First-principles data

[DD-PBE0 on HSE06 geometries] beta-silicon nitride [P63/m, hexagonal], P(Si)–Ti(Si), charge 0, spin 1/2, about C1 symmetry, nucleus: Si with 4 N at 1.68 to 1.74 Å, 3.13 Å from the atom with the most spin (remark: the isotropic part lacks core polarization): isotropic part of the ²⁹Si hyperfine tensor = -16.9 MHz, ²⁹Si anisotropic HFCC A_aniso (A∥ = A_iso + 2A_aniso) = -1.24 MHz
[r2SCAN on HSE06 geometries] 3C-SiC [F-43m], Zn on Si's site, 3C polytype, charge -1, spin 1/2, about C3v symmetry, nucleus: Si with 4 C at 1.84 to 1.90 Å, 4.93 Å from the atom with the most spin, mean of 3 alike (remark: the isotropic part lacks core polarization): isotropic part of the ²⁹Si hyperfine tensor = -3.16 MHz, ²⁹Si anisotropic HFCC A_aniso (A∥ = A_iso + 2A_aniso) = -1.47 MHz
[DD-PBE0 on HSE06 geometries] diamond cubic Si [Fd-3m], Zn on Si's site next to interstitial Ni, charge 0, spin 1, about C3v symmetry, nucleus: Si with 4 Si at 2.34 to 2.36 Å, 4.92 Å from the atom with the most spin, mean of 3 alike (remark: the ground state is unsure; the isotropic part lacks core polarization): isotropic part of the ²⁹Si hyperfine tensor = -8.13 MHz, ²⁹Si anisotropic HFCC A_aniso (A∥ = A_iso + 2A_aniso) = -1.98 MHz
[hybrid DFT (HSE06)] zinc-blende SiGe, Co(Si), an ordered alloy, charge -1, spin 1, about Cs symmetry, nucleus: Si with 4 Ge at 2.39 to 2.41 Å, 3.96 Å from the atom with the most spin (remark: the isotropic part lacks core polarization): isotropic part of the ²⁹Si hyperfine tensor = -8.64 MHz, ²⁹Si anisotropic HFCC A_aniso (A∥ = A_iso + 2A_aniso) = -0.84 MHz